| Formula | System | Method | Remark | Initial-state ΔBE(O 1s) vs. the O mean in the defect-free film [eV] | Initial-state O 1s core-level binding energy shift relative to the same atom in the defect-free structure [eV] |
|---|---|---|---|---|---|
| reduced-density amorphous InGaZnO4 (ρ = 5.24 g cm⁻³) | O atom (bonded to 2 In, 1 Ga and 1 Zn; to 1 In, 1 Ga and 1 Zn without the defect; 3.41 Å from the defect) at an O vacancy (charge 0; the missing O was bonded to 2 Ga and 1 Zn; nearest metals Zn at 1.4 Å, Ga at 1.7 Å, Ga at 2.8 Å, Ga at 3.6 Å and In at 3.7 Å) | r2SCAN | not checked against measurements; a learned potential made the glass; with the core hole its sign may differ | 0.29 | 0.29 |